DFT results

We ran LDA on the (110) surface of Zr2VN2 (C2/m) (8.2 Å film) and found that its density of states within about 0.2 eV of the Fermi level is 0.646 states/eV per atom.
We ran r2SCAN+SOC on a neutral Rh-on-Ga antisite (site 3 of 3) in Ca2Rh3NiGa4 (P-4m2) (30-atom cell, from the pure elements) (remark: doubtful: it includes the strain energy of another functional's geometry) and found that its defect formation energy is 1.90 eV.
We ran SevenNet-0 (machine-learned potential) on neutral Al on the Co site in ScCo4Al8 (No. 139) (26 atoms per supercell, pure elements as reference) and found that its defect formation energy is 1.04 eV.
When Ga incorporated on the Zn sublattice in ordered Mg0.5Zn0.5Ni2 (No. 216) (1 of 4 replaced) is calculated with PET-OMat-S (machine-learned potential), the substitution energy is -0.23 eV.
When a (11-20)-oriented surface of BaGaAl (No. 187) (thickness t = 8.9 Å) is calculated with r2SCAN+D3(BJ)-ATM, the work function is 3.03 eV.
We ran r²SCAN on the (100) surface of PtPd2Ag6 (C2/m) (8.4 Å film) and found that its mean distance to the nearest neighbour is 2.772 Å, its distance between the film's outermost nuclei is 7.037 Å and its shortest distance between two atoms is 2.695 Å.
When AlB3PSbAs2 (No. 8) is calculated with PET-MAD-S 1.6 (machine-learned potential), the volume is 16.4 Å³/atom.
We ran r²SCAN on Pb incorporated on the Li sublattice in Li4Ca2MgSi2N6 (No. 12) (1 of 12 replaced) and found that its net spin moment of the cell is 1 μB and its largest spin moment on one atom is 0.133 μB.
We ran r²SCAN on the (11-20) surface of Ru2Co2NiAl5 (R-3m) (8.2 Å film) and found that its work function is 4.84 eV.
When the (110) surface of Pt2Pd (I4/mmm) (7.8 Å film) is calculated with LDA, the density of states within about 0.2 eV of the Fermi level is 1.852 states/eV per atom.
When a neutral missing Sb atom in GaGe2Sb (No. 122) (32-atom simulation cell) is calculated with r²SCAN, the density of states within about 0.4 eV of the Fermi level is 0.184 states/eV per atom.
When Ag2CdP2S6 (No. 15) is calculated with rVV10, the mean electron mass is 0.24 m_e.